Calculated properties

We ran r2SCAN on HSE06 geometries on F on N's site next to Mg on Ga's site in wurtzite GaN (P63mc) (charge 0, spin 1/2, about C1 symmetry, nucleus: Ga with 3 N at 1.95 to 1.96 Å, with the most spin) (remark: this charge is never the stable one; the isotropic part lacks core polarization; in a test radical the isotropic part was over 25% off the all-electron value) and found that its gallium-69 contact hyperfine constant is 2120 MHz and its axial hyperfine coupling constant b of ⁶⁹Ga (with A∥ = a + 2b) is 91.8 MHz. We ran PBEsol on HSE06 geometries on Cl on O's site next to N on O's site in β-Ga2O3 (C2/m) (charge +1, spin 1/2, on the O site with 3 Ga at a mean 1.91 Å and the O site with 3 Ga at a mean 1.87 Å, about C1 symmetry, nucleus: Ga with 3 O at 1.83 to 1.86 Å and 1 N at 1.89 Å, 1.89 Å from the atom with the most spin) (remark: the isotropic part lacks core polarization) and found that its gallium-69 contact hyperfine constant is -108 MHz and its axial hyperfine coupling constant b of ⁶⁹Ga (with A∥ = a + 2b) is 2.70 MHz.